Computed values

Within vdW-DF3-opt2, NbTiN (P4/nmm) is found to have a formation energy of -1.0 eV/atom. MgIr2Sn2 (P-3m1) (+0.75% biaxial strain in the (11-20) plane) was studied in r²SCAN (remark: without LO-TO splitting), where its highest zone-center phonon frequency equals 299 cm-1.